{"compound": "nickel monosilicide", "space_group": "No. 62", "system": "unsupported 3.06-nm-thick nanosheet with (001) faces, made, 44 atomic planes, both surfaces ending in Si 0.59 Å above the adjacent Ni plane as cut", "method": "r2SCAN", "remark": "a slightly lower magnetic state may exist", "density of states at the Fermi level [states/(eV atom)]": 0.320}
{"compound": "RhCl(CO) + H₂ → RhH₂Cl(CO) (gas phase, oxidative addition)", "method": "PW6B95-D3(BJ)//ωB97X-D3(BJ)", "remark": "the same calculation in ωB97M-V missed its lab check on activation energies", "activation enthalpy at 298 K (from separated reactants, triplet path) [kJ/mol]": 119.9}